crystal; space group; theory; calculated VBM–CBM gap [eV]
Ni5GeAs2; Immm, No. 71; HSE06; 0.0